| formula | space group | system | method | remark | result | experiment |
|---|---|---|---|---|---|---|
| ordered Zr0.5Ti0.5Ge | Amm2 | - | LDA | - | a-axis length 7.434 Å; cell length b 3.779 Å; unit cell dimension c 4.740 Å; ρ_calc 7.093 g/cm3; mean distance to the closest neighbouring atom 2.620 Å; min. Zr–1NN distance 2.730 Å | - |
| LiMnAs | P4/nmm | -1% strain applied along the [110] axis | PBEsol | - | a-axis length 3.662 Å; unit cell dimension c 6.370 Å; ρ_calc 5.319 g/cm3; mean distance to the closest neighbouring atom 2.477 Å; min. Li–1NN distance 2.655 Å; maximum first-shell Li–neighbour separation r_max 2.847 Å | unstrained LiMnAs (LiMnP type, P4/nmm): density 4.02 g/cm³ (measured density) |
| CSi3 | P-4m2 | at 9 GPa | PBE | - | a-axis length 3.361 Å; unit cell dimension c 4.939 Å; ρ_calc 2.865 g/cm3; mean distance to the closest neighbouring atom 2.021 Å; min. Si–1NN distance 1.946 Å; maximum first-shell Si–neighbour separation r_max 2.244 Å | - |
| Tb7Ni4Sn13 | P4/m | - | PBE | - | a-axis length 11.23 Å; unit cell dimension c 4.478 Å | - |
| PtTa4C4Sn | P3m1 | - | PBEsol | - | a-axis length 3.578 Å; unit cell dimension c 14.05 Å; ρ_calc 11.57 g/cm3; mean distance to the closest neighbouring atom 2.137 Å; min. Pt–1NN distance 2.519 Å; maximum first-shell Pt–neighbour separation r_max 2.670 Å | - |
| ordered Ta0.25Nb0.75O2 | Cmmm | -0.5% strain applied along the [001] axis | PBEsol | - | a-axis length 6.970 Å; cell length b 6.977 Å; unit cell dimension c 5.744 Å; ρ_calc 6.986 g/cm3; mean distance to the closest neighbouring atom 2.011 Å; min. Nb–1NN distance 2.005 Å | - |
| TiV3O8 | P2/m | - | PBEsol | - | a-axis length 4.553 Å; cell length b 2.844 Å; unit cell dimension c 9.127 Å; ρ_calc 4.620 g/cm3; mean distance to the closest neighbouring atom 1.903 Å; β angle of the conventional unit cell 90.33 ° | - |
| ordered In0.875Ga0.125P0.75As0.25 | Pm | - | LDA | - | a-axis length 7.126 Å; cell length b 4.119 Å; unit cell dimension c 13.64 Å; ρ_calc 5.093 g/cm3; mean distance to the closest neighbouring atom 2.484 Å; β angle of the conventional unit cell 99.99 ° | - |
| Zn4VN4 | P-43m | at 2.5 GPa | PBEsol | - | a-axis length 4.672 Å; ρ_calc 5.999 g/cm3; mean distance to the closest neighbouring atom 1.986 Å; min. Zn–1NN distance 2.064 Å; maximum first-shell Zn–neighbour separation r_max 2.336 Å; relative volume change -1.419 % | - |
| Co2PCl | R3m | at 4 GPa | rev-vdW-DF2 | - | a-axis length 3.379 Å; unit cell dimension c 18.51 Å; ρ_calc 5.014 g/cm3; mean distance to the closest neighbouring atom 2.186 Å; min. Cl–1NN distance 2.304 Å; maximum first-shell Cl–neighbour separation r_max 2.304 Å | - |
| ordered BaZr0.5Ti0.5O3 | P4mm | -3% (001) biaxial strain | PBEsol | - | a-axis length 5.562 Å; unit cell dimension c 4.295 Å; ρ_calc 6.371 g/cm3; mean distance to the closest neighbouring atom 2.096 Å; min. Zr–1NN distance 2.039 Å; maximum first-shell Zr–neighbour separation r_max 2.225 Å | - |
| wurtzite GaN | P63mc | +1% biaxial strain in the (0001) plane | PBE | - | a-axis length 3.251 Å; unit cell dimension c 5.220 Å; ρ_calc 5.822 g/cm3; mean distance to the closest neighbouring atom 1.978 Å; min. Ga–1NN distance 1.978 Å; maximum first-shell Ga–neighbour separation r_max 1.980 Å | unstrained GaN (P63mc): a = 3.18, c = 5.16 Å; unstrained GaN (hexagonal, P63mc): density 6.1 g/cm³ (293 K) |
| HfNb3N4 | R-3m | at 2 GPa | PBEsol | - | a-axis length 3.109 Å; unit cell dimension c 30.49 Å; ρ_calc 10.02 g/cm3; mean distance to the closest neighbouring atom 2.194 Å; min. N–1NN distance 2.179 Å; maximum first-shell N–neighbour separation r_max 2.214 Å | - |
| WNbAl10 | P312 | - | PBEsol | - | a-axis length 4.920 Å; unit cell dimension c 8.933 Å; ρ_calc 4.847 g/cm3; mean distance to the closest neighbouring atom 2.758 Å; min. W–1NN distance 2.746 Å; maximum first-shell W–neighbour separation r_max 2.840 Å | - |
| PdNiGeSi | Pmn21 | +1.5% (001) biaxial strain | PBE | - | a-axis length 3.528 Å; cell length b 5.619 Å; unit cell dimension c 5.926 Å; ρ_calc 7.515 g/cm3; mean distance to the closest neighbouring atom 2.399 Å; min. Pd–1NN distance 2.357 Å | - |
| BaAlGaO3F2 | P-62c | - | PBEsol | - | a-axis length 5.407 Å; unit cell dimension c 8.206 Å; ρ_calc 5.115 g/cm3; mean distance to the closest neighbouring atom 1.941 Å | - |
| Lu6Ni8Zn15 | Fm-3m | - | PBE | - | a-axis length 12.27 Å | - |
| W2MoS6 | - | two-dimensional (2D) nanosheet | PBEsol | - | a-axis length 3.144 Å; cell length b 16.34 Å; mean distance to the closest neighbouring atom 2.395 Å; distance between the outermost atomic planes 3.135 Å; min. S–1NN distance 2.391 Å; maximum first-shell S–neighbour separation r_max 2.401 Å | - |
| zinc-blende CdS | F-43m | +3% biaxial strain in the (111) plane | PBE | - | a-axis length 6.008 Å; ρ_calc 4.433 g/cm3; mean distance to the closest neighbouring atom 2.579 Å; min. S–1NN distance 2.579 Å; maximum first-shell S–neighbour separation r_max 2.611 Å; strain along the (111) plane normal -2.432 % | unstrained CdS (cF8, F-43m): a = 5.83 Å; unstrained CdS (cubic, F-43m): density 4.82 g/cm³ |
| CuAsF4 | Cmmm | at 8 GPa | PBEsol | doubtful | a-axis length 6.653 Å | - |
| ordered PbZr0.5Ti0.5O3 | P4/mmm | - | PBEsol | - | a-axis length 5.679 Å; unit cell dimension c 4.056 Å; ρ_calc 8.245 g/cm3; mean distance to the closest neighbouring atom 2.146 Å | - |
| ordered MoS1.5Te0.5 | P3m1 | - | PBE+D3(BJ) | - | a-axis length 3.231 Å; unit cell dimension c 12.47 Å; ρ_calc 6.125 g/cm3; mean distance to the closest neighbouring atom 2.458 Å | - |
| ordered Ga0.75Al0.25N | Cm | +3% (001) biaxial strain | PBE | - | a-axis length 10.90 Å; cell length b 3.287 Å; unit cell dimension c 10.85 Å; ρ_calc 5.104 g/cm3; mean distance to the closest neighbouring atom 1.958 Å; min. N–1NN distance 1.920 Å | - |
| TiSi2O6 | C2 | +2% biaxial strain in the (100) plane | PBEsol | - | a-axis length 9.353 Å; cell length b 5.064 Å; unit cell dimension c 5.800 Å; ρ_calc 2.419 g/cm3; mean distance to the closest neighbouring atom 1.647 Å; min. O–1NN distance 1.626 Å | - |